With r2SCAN+D3(BJ)-ATM, we obtain for GaIn4As4Sb(010) in Cm (8.6 Å film) a specific surface energy of 0.61 J/m².

With PBEsol+D3(BJ)-ATM, we obtain for the (101) surface of U2N2Te in I4/mmm (3.7 Å film) a specific surface energy of 1.73 J/m².

Calculations on Mo2Nb6Ta(100) in C2/m (9.7 Å film) with r2SCAN+SOC (remark: doubtful: it includes the strain energy of another functional's geometry) yield a specific surface energy of 2.94 J/m².

With DFT-LDA, we obtain for CdNa2SiSe4(001) in I-42m (9.9 Å film) (remark: doubtful: it includes the strain energy of another functional's geometry) a specific surface energy of 0.84 J/m².

Calculations on IrMnLiO6(11-20) in P312 (10.0 Å film) with BEEF-vdW (remark: doubtful: it includes the strain energy of another functional's geometry) yield a specific surface energy of 0.44 J/m².

Calculations on InK3Br4(100) in I4/mmm (13.1 Å film) with r2SCAN meta-GGA yield a specific surface energy of 0.11 J/m².

With HISS, we obtain for ZnV2N(10-10) in P63/mmc (5.0 Å film) (remark: doubtful: it includes the strain energy of another functional's geometry) a specific surface energy of 2.15 J/m².

With r2SCAN meta-GGA, we obtain for PbMgS2(11-20) in R-3m (5.8 Å film) a specific surface energy of 0.71 J/m².

Calculations on Ga3ZnY4(100) in Imm2 (9.9 Å film) with DFT (PBEsol) yield a specific surface energy of 1.31 J/m².

Calculations on RhAsS(010) in Pmn21 (9.4 Å film) with SOGGA (remark: doubtful: it includes the strain energy of another functional's geometry) yield a specific surface energy of 2.01 J/m².

With r2SCAN meta-GGA, we obtain for InPt2U2(100) in P4/mbm (11.5 Å film) (remark: not the ground state; doubtful: it includes the strain energy of another functional's geometry) a specific surface energy of 1.55 J/m².

Calculations on TaNiO4(100) in I41md (9.8 Å film) with MACE-MPA-0 (machine-learned potential) yield a specific surface energy of 0.66 J/m².

Calculations on Sn2Zn2Eu(100) in P4/nmm (9.1 Å film) with MACE-MPA-0 (machine-learned potential) yield a specific surface energy of 0.60 J/m².

Calculations on ZnCuRhHf(110) in F-43m (4.4 Å film) with r2SCAN+SOC (remark: doubtful: it includes the strain energy of another functional's geometry) yield a specific surface energy of 1.67 J/m².

With r2SCAN+SOC, we obtain for CuAu4Pd3(010) in C2/m (6.0 Å film) (remark: doubtful: it includes the strain energy of another functional's geometry) a specific surface energy of 1.45 J/m².

Calculations on the (11-20) surface of SrPdTe in P-6m2 (6.9 Å film) with r2SCAN meta-GGA yield a specific surface energy of 0.72 J/m².

Calculations on Fe4HfGe6(001) in I-42m (8.6 Å film) with r2SCAN meta-GGA (remark: doubtful: the cells may be in different spin or electronic states, so their differences needn't come from the stated change) yield a specific surface energy of 1.95 J/m².

Calculations on MoTa4(100) in I4/m (18.2 Å film) with r2SCAN+D3(BJ) yield a specific surface energy of 3.53 J/m².

Calculations on NiFe5Hf6(001) in Immm (13.2 Å film) with DFT (PBEsol) yield a specific surface energy of 2.38 J/m².

Calculations on the (101) surface of CaCl2 in P42/mnm (13.9 Å film) with vdW-DF (remark: doubtful: the cells may differ in a second way, such as a distortion that only some of them made, so their differences needn't come from the stated change) yield a specific surface energy of 0.40 J/m².

With DFT (PBEsol), we obtain for the (0001) surface of Pt7Au2 in P-31m (13.7 Å film) a specific surface energy of 1.75 J/m².

Calculations on BeO(110) in F-43m (10.8 Å film) with SevenNet-0 (machine-learned potential) yield a specific surface energy of 1.31 J/m².

With DFT (PBEsol), we obtain for CaBa5(010) in Amm2 (8.5 Å film) (remark: doubtful: the cells may differ in a second way, such as a distortion that only some of them made, so their differences needn't come from the stated change) a specific surface energy of 0.40 J/m².

Calculations on the (11-20) surface of PtNi2Si4 in R-3m (7.3 Å film) with PET-OMat-S (machine-learned potential) yield a specific surface energy of 1.41 J/m².

With vdW-DF2, we obtain for MnCrVTi(110) in P4mm (4.1 Å film) (remark: doubtful: it includes the strain energy of another functional's geometry) a specific surface energy of 2.46 J/m².

With HSE06 hybrid DFT, we obtain for the (110) surface of PdAg8 in I4/mmm (12.1 Å film) (remark: doubtful: it includes the strain energy of another functional's geometry) a specific surface energy of 0.83 J/m².

With MACE-MPA-0 (machine-learned potential), we obtain for the (100) surface of TaV5C4 in C2/m (12.3 Å film) a specific surface energy of 2.21 J/m².

With DFT (PBEsol), we obtain for Hf2CSi(11-20) in P63/mmc (6.5 Å film) a specific surface energy of 2.40 J/m².

Calculations on Cd5S3Se2(010) in Imm2 (10.5 Å film) with Stillinger-Weber (force field) yield a specific surface energy of 0.81 J/m².

With DFT (PBEsol), we obtain for Pd2Co(001) in I4/mmm (16.6 Å film) a specific surface energy of 1.77 J/m².

Calculations on Ga2LaSr(010) in P21/m (10.8 Å film) with MACE-MPA-0 (machine-learned potential) yield a specific surface energy of 0.70 J/m².

Calculations on In3PtSc4(110) in P4/mmm (4.6 Å film) with BEEF-vdW (remark: doubtful: it includes the strain energy of another functional's geometry) yield a specific surface energy of 0.99 J/m².